InAlSiS$_4$ in I222 by DFT-r2SCAN -> atomic volume 26 A^3/atom
SrMgGe in Pnma by DFT-r2SCAN -> atomic volume 26 A^3/atom